{"compound": "a-InGaZnO (In:Ga:Zn = 1:3:2)", "system": "O atom (bonded to 1 In, 1 Ga and 1 Zn; 2.74 Å from the defect) (the lower in shift of 2 such) at an O vacancy (charge +2; the missing O was bonded to 2 Ga and 1 Zn; nearest metals Ga at 2.0 Å, Zn at 2.2 Å, Ga at 2.2 Å, Ga at 2.9 Å and Ga at 2.9 Å)", "method": "r²SCAN", "remark": "not checked against measurements; a learned potential made the glass; without the cell's charged background, about 0.2 eV higher per unit of positive charge; with the core hole its sign may differ", "initial-state O 1s core-level binding energy shift relative to the O average in the defect-free film [eV]": -0.06, "initial-state chemical shift of the O 1s XPS binding energy from the same atom's defect-free value [eV]": 0.40}
{"compound": "α-cristobalite SiO2(101) with 4.9 single silanols per nm²", "system": "band of the Hf-N stretch of N bonded to two C and Hf (mixed with the rock of CH3 bonded to N; symmetric N-C stretch of CH3 bonded to N; the higher in wavenumber of 2 such; one mode per cell) at the reacting site before the step O-Hf(C5H5)(NMe2)2* → O-HfH(C5H5)(NMe2)* + MeN=CH2 (earlier: HfCp(NMe2)3 binds at O-H and loses NMe2 as HNMe2), 1.6 nm² cell", "method": "PBEsol", "average length of the stretching bonds [angstrom]": 2.006}